First-principles data

| compound | case | method | remark | result |
|---|---|---|---|---|
| bare TiN(100) | reaction 2 C2H5S* → C4H10S* + S* at a full inhibitor layer of ethanethiol (bound by EtSH → C2H5S* + ½ H2; 5.0 per nm²), 1.78 nm² cell | rev-vdW-DF2//r²SCAN+rVV10 | r2SCAN+rVV10 missed its lab check on layers' densities and losses | activation barrier 1.45 eV |
| amorphous HfO2 surface with an OH density of 6.7 nm⁻² | reaction C6H4N3* + H* → benzotriazole at a full inhibitor layer of benzotriazole (bound by benzotriazole + OH* → C6H4N3* + H2O; 4.2 per nm²), A = 1.19 nm² per cell | ωB97M-V//r²SCAN+rVV10 | r2SCAN+rVV10 missed its lab check on layers' densities and losses; one patch of a glass that a learned potential made | activation barrier 0.53 eV; ΔE_rxn to the adsorbed products 0.14 eV; reaction energy to the separated products 1.30 eV; energy required to desorb the gaseous product 1.16 eV |